formula	symmetry	case	theory	maximum S²σ/τ at 300 K [×10¹⁰ W/(m K² s)]	maximum S²σ/τ at 600 K [×10¹⁰ W/(m K² s)]	maximum S²σ/τ at 900 K [×10¹⁰ W/(m K² s)]
WMo2S6	P3m1, #156	valence-band holes	HSE06 + spin-orbit coupling	3.8	11	21